Computed values

Calculations on an O atom (bonded to 1 In, 1 Ga and 1 Zn; 3.51 Å from the defect) at an O vacancy (charge +2; the missing O was bonded to 1 In and 2 Ga; nearest metals Ga at 1.9 Å, Ga at 2.1 Å, In at 2.1 Å, In at 3.3 Å and Ga at 3.5 Å) in a-InGaZnO (In:Ga:Zn = 3:2:1) with LAK on r2SCAN geometries (remark: such values missed their lab check; a learned potential made the glass; includes a lasting rearrangement of the glass) yield a ¹⁷O quadrupolar coupling constant C_Q of 3.10 MHz. With DFT-r2SCAN, we obtain for an O atom (bonded to 2 In and 2 Zn; 3.43 Å from the defect) at an O vacancy (charge +2; the missing O was bonded to 4 In; nearest metals In at 2.3 Å, In at 2.5 Å, In at 2.7 Å, In at 2.8 Å and Zn at 3.1 Å) in In-Zn-O in the amorphous phase (In:Zn at. ratio 1:1) (remark: such values missed their lab check; a learned potential made the glass; includes a lasting rearrangement of the glass) a ¹⁷O quadrupolar coupling constant C_Q of 4.30 MHz and a η_Q of 0.09. With r2SCAN with semicore states, we obtain for an O atom (bonded to 1 In and 3 Ga at 1.86 to 2.32 Å) in amorphous In-Ga oxide (In:Ga = 1:2) (defect-free, quenched sample 6) (remark: such values missed their lab check; a learned potential made the glass) a ¹⁷O quadrupolar coupling constant C_Q of -4.46 MHz. Calculations on an O atom (bonded to 1 In and 2 Ga; 2.39 Å from the defect) at an O vacancy holding one H (charge -1; as H on metal; the missing O was bonded to 1 In, 1 Ga and 2 Zn; nearest metals Zn at 1.6 Å, Zn at 1.8 Å, Ga at 2.2 Å, In at 2.3 Å and Zn at 2.6 Å) in a-InGaZnO (In:Ga:Zn = 1:3:6) with HSE06 on r2SCAN geometries (remark: such values missed their lab check; a learned potential made the glass; it may ionize in a larger cell; metals trap two of the electrons, and in HSE06 such forms are almost never as stable as charge +1) yield a ¹⁷O quadrupolar coupling constant C_Q of 5.41 MHz. With DFT-r2SCAN, we obtain for an O atom (bonded to 1 In, 1 Ga and 1 Zn; 3.28 Å from the defect) at an O vacancy (charge +2; the missing O was bonded to 1 In and 2 Ga; nearest metals Ga at 2.6 Å, In at 2.6 Å, Ga at 2.8 Å, Ga at 3.0 Å and Ga at 3.2 Å) in a-InGaZnO (In:Ga:Zn = 1:4:1) (remark: such values missed their lab check; a learned potential made the glass) a ¹⁷O quadrupolar coupling constant C_Q of 5.73 MHz and a η_Q of 0.46. Calculations on an O atom (bonded to 3 Ga; 3.69 Å from the defect) at an O vacancy (charge +2; the missing O was bonded to 3 Ga; nearest metals Ga at 1.9 Å, Ga at 1.9 Å, Ga at 2.0 Å, Ga at 3.5 Å and Ga at 3.6 Å) in In-Ga-O in the amorphous phase (In:Ga at. ratio 1:5) with HSE06 on r2SCAN geometries (remark: such values missed their lab check; a learned potential made the glass) yield a ¹⁷O quadrupolar coupling constant C_Q of 4.90 MHz. Calculations on an O atom (bonded to 2 In and 1 Ga; to 2 In, 1 Ga and 1 Zn without the defect; 2.80 Å from the defect) at an O vacancy holding one H (charge +1; as H on metal; the missing O was bonded to 1 Ga and 3 Zn; nearest metals Zn at 2.0 Å, Zn at 2.2 Å, Ga at 2.3 Å, Zn at 2.7 Å and Zn at 3.3 Å) in amorphous In-Ga-Zn oxide (In:Ga:Zn = 2:1:2) with LAK on r2SCAN geometries (remark: such values missed their lab check; a learned potential made the glass) yield a ¹⁷O quadrupolar coupling constant C_Q of 2.20 MHz. With HSE06 on r2SCAN geometries, we obtain for an O atom (bonded to 1 In, 1 Ga and 2 Zn; 2.60 Å from the defect) at an O vacancy holding one H (charge -1; as H on metal; the missing O was bonded to 2 In and 1 Ga; nearest metals In at 2.0 Å, In at 2.1 Å, Ga at 2.1 Å, Zn at 2.7 Å and Zn at 3.2 Å) in a-InGaZnO (In:Ga:Zn = 2:1:1) (remark: such values missed their lab check; a learned potential made the glass; it may ionize in a larger cell; metals trap two of the electrons, and in HSE06 such forms are almost never as stable as charge +1) a ¹⁷O quadrupolar coupling constant C_Q of -3.47 MHz. Calculations on an O atom (bonded to 2 In and 1 Ga; 3.98 Å from the defect) at an O vacancy holding one H (charge +1; as H on metal; the missing O was bonded to 4 In; nearest metals In at 2.2 Å, In at 2.2 Å, In at 2.4 Å, In at 2.6 Å and In at 3.6 Å) in In-Ga-O in the amorphous phase (In:Ga at. ratio 2:1) with LAK on r2SCAN geometries (remark: such values missed their lab check; a learned potential made the glass; the sign means little, as η is near 1) yield a ¹⁷O quadrupolar coupling constant C_Q of -3.69 MHz. With LAK on r2SCAN geometries, we obtain for an O atom (bonded to 2 In, 1 Ga and 1 Zn; 3.55 Å from the defect) at interstitial H (charge -1; as a hydroxyl; nearest metals In at 2.6 Å, Zn at 2.8 Å, In at 2.8 Å, In at 2.9 Å and In at 3.0 Å) in a-InGaZnO (In:Ga:Zn = 3:1:1) (remark: such values missed their lab check; a learned potential made the glass; it may ionize in a larger cell; metals trap two of the electrons, and in HSE06 such forms are almost never as stable as charge +1; includes a lasting rearrangement of the glass) a ¹⁷O quadrupolar coupling constant C_Q of -2.18 MHz. With HSE06 on r2SCAN geometries, we obtain for an O atom (bonded to 3 Zn; to 4 Zn without the defect; 2.69 Å from the defect) at an O vacancy (charge +2; the missing O was bonded to 4 Zn; nearest metals Zn at 1.9 Å, Zn at 2.0 Å, Zn at 2.3 Å, Zn at 2.4 Å and Ga at 2.9 Å) in Ga-Zn-O in the amorphous phase (Ga:Zn at. ratio 1:5) (remark: such values missed their lab check; a learned potential made the glass) a ¹⁷O quadrupolar coupling constant C_Q of 2.94 MHz. With HSE06 on r2SCAN geometries, we obtain for an O atom (bonded to 3 Ga; 2.84 Å from the defect) at an O vacancy holding two H (charge +2; as one H on metal and a hydroxyl; the missing O was bonded to 3 Ga; nearest metals Ga at 1.7 Å, Ga at 2.1 Å, Ga at 2.9 Å, Ga at 3.3 Å and Ga at 3.4 Å) in a-Ga₂O₃ (remark: such values missed their lab check; a learned potential made the glass) a ¹⁷O quadrupolar coupling constant C_Q of 6.71 MHz. With LAK on r2SCAN geometries, we obtain for an O atom (bonded to 3 In and 1 Ga; 2.85 Å from the defect) at an O vacancy holding two H (charge 0; as two H on metals; the missing O was bonded to 3 Ga; nearest metals Ga at 1.6 Å, Ga at 2.1 Å, Ga at 2.4 Å, In at 3.3 Å and Ga at 3.4 Å) in In-Ga-O in the amorphous phase (In:Ga at. ratio 1:1) (remark: such values missed their lab check; a learned potential made the glass; includes a lasting rearrangement of the glass) a ¹⁷O quadrupolar coupling constant C_Q of 2.64 MHz. With LAK on r2SCAN geometries, we obtain for an O atom (bonded to 4 In at 2.02 to 2.25 Å) in amorphous In-Zn oxide (In:Zn = 2:1) (defect-free, quenched sample 8) (remark: such values missed their lab check; a learned potential made the glass) a ¹⁷O quadrupolar coupling constant C_Q of -0.96 MHz. With LAK on r2SCAN geometries, we obtain for an O atom (bonded to 5 In at 2.23 to 2.56 Å) in In-Ga-O in the amorphous phase (In:Ga at. ratio 3:1) (quenched sample no. 5, free of defects) (remark: such values missed their lab check; a learned potential made the glass) a ¹⁷O quadrupolar coupling constant C_Q of -1.34 MHz. With HSE06 on r2SCAN geometries, we obtain for an O atom (neighbours Zn at 1.99 Å (which has 4 O), Zn at 2.07 Å (3 O), In at 2.11 Å (5 O), In at 2.22 Å (6 O); 3.22 Å from the defect) at an O vacancy (charge 0; the missing O was bonded to 4 Zn; nearest metals Zn at 1.6 Å, Zn at 1.7 Å, Zn at 1.8 Å, Zn at 1.8 Å and Ga at 3.5 Å) in a-InGaZnO (In:Ga:Zn = 1:1:4) (remark: such values missed their lab check; a learned potential made the glass; the sign means little, as η is near 1) a ¹⁷O quadrupolar coupling constant C_Q of -1.68 MHz and a η_Q of 0.92. With DFT-r2SCAN, we obtain for an O atom (bonded to 2 In and 1 Ga; 2.99 Å from the defect) at an O vacancy with one H 2.5 Å away (charge -1; as H on metal; the missing O was bonded to 2 In, 1 Ga and 1 Zn; the metals nearest to the vacant site are In at 1.6 Å, Ga at 1.7 Å, Zn at 2.3 Å, In at 2.6 Å and In at 3.5 Å) in a-InGaZnO (In:Ga:Zn = 2:3:1) (remark: such values missed their lab check; a learned potential made the glass; metals trap two of the electrons, and in HSE06 such forms are almost never as stable as charge +1) a ¹⁷O quadrupolar coupling constant C_Q of 6.25 MHz and a η_Q of 0.30. Calculations on an O atom (bonded to 3 In; 2.93 Å from the defect) at an O vacancy with one H 2.1 Å away (charge -1; as H on metal; the missing O was bonded to 3 In and 1 Zn; the metals nearest to the vacant site are In at 1.6 Å, In at 1.8 Å, Zn at 2.4 Å, In at 2.8 Å and In at 3.5 Å) in a-InGaZnO (In:Ga:Zn = 10:1:1) with HSE06 on r2SCAN geometries (remark: such values missed their lab check; a learned potential made the glass; it may ionize in a larger cell; metals trap two of the electrons, and in HSE06 such forms are almost never as stable as charge +1; the sign means little, as η is near 1) yield a ¹⁷O quadrupolar coupling constant C_Q of 3.35 MHz. Calculations on an O atom (bonded to 2 Ga and 1 Zn; 2.90 Å from the defect) at interstitial H (charge -1; as H on metal; nearest metals Ga at 1.6 Å, Ga at 2.5 Å, Zn at 2.7 Å, Ga at 2.8 Å and Zn at 3.0 Å) in Ga-Zn-O in the amorphous phase (Ga:Zn at. ratio 1:1) with HSE06 on r2SCAN geometries (remark: such values missed their lab check; a learned potential made the glass; usually not the lowest form at this charge; includes a lasting rearrangement of the glass) yield a ¹⁷O quadrupolar coupling constant C_Q of 5.28 MHz. With HSE06 on r2SCAN geometries, we obtain for an O atom (bonded to 2 In and 2 Zn; 3.13 Å from the defect) (the higher in coupling of 2 such) at an O vacancy holding one H (charge +1; as H on metal; the missing O was bonded to 1 In and 3 Zn; nearest metals Zn at 1.8 Å, Zn at 2.0 Å, In at 2.4 Å, Zn at 2.5 Å and Zn at 3.0 Å) in In-Zn-O in the amorphous phase (In:Zn at. ratio 1:3) (remark: such values missed their lab check; a learned potential made the glass) a ¹⁷O quadrupolar coupling constant C_Q of 1.62 MHz. With LAK on r2SCAN geometries, we obtain for an O atom (bonded to 1 In, 1 Ga and 1 Zn; 3.30 Å from the defect) at an O vacancy with one H 2.7 Å away (charge -1; as H on metal; the missing O was bonded to 2 In and 1 Zn; the metals nearest to the vacant site are Zn at 1.7 Å, In at 1.7 Å, In at 2.3 Å, Zn at 3.2 Å and In at 3.3 Å) in amorphous InGaZnO4 of low density (5.53 g/cm³) (remark: such values missed their lab check; a learned potential made the glass; metals trap two of the electrons, and in HSE06 such forms are almost never as stable as charge +1) a ¹⁷O quadrupolar coupling constant C_Q of 3.73 MHz. With LAK on r2SCAN geometries, we obtain for an O atom (bonded to 2 Ga and 1 Zn at 1.82 to 1.98 Å) (the lower in coupling of 2 such) in amorphous Ga-Zn oxide (Ga:Zn = 2:1) (defect-free, quenched sample 3) (remark: such values missed their lab check; a learned potential made the glass; the sign means little, as η is near 1) a ¹⁷O quadrupolar coupling constant C_Q of -4.00 MHz. Calculations on an O atom (bonded to 3 In and 1 Zn; 2.59 Å from the defect) at interstitial H (charge +1; as a hydroxyl; nearest metals In at 2.5 Å, In at 2.6 Å, In at 2.7 Å, In at 2.8 Å and In at 3.2 Å) in In-Zn-O in the amorphous phase (In:Zn at. ratio 5:1) with LAK on r2SCAN geometries (remark: such values missed their lab check; a learned potential made the glass) yield a ¹⁷O quadrupolar coupling constant C_Q of -1.96 MHz. Calculations on an O atom (bonded to 2 In and 2 Zn; to 2 In and 1 Zn without the defect; 2.75 Å from the defect) at interstitial H (charge -1; as a hydroxyl; nearest metals Zn at 2.4 Å, Zn at 2.4 Å, Zn at 2.4 Å, Zn at 2.4 Å and In at 2.5 Å) in In-Zn-O in the amorphous phase (In:Zn at. ratio 1:2) with HSE06 on r2SCAN geometries (remark: such values missed their lab check; a learned potential made the glass; it may ionize in a larger cell; metals trap two of the electrons, and in HSE06 such forms are almost never as stable as charge +1) yield a ¹⁷O quadrupolar coupling constant C_Q of 2.51 MHz.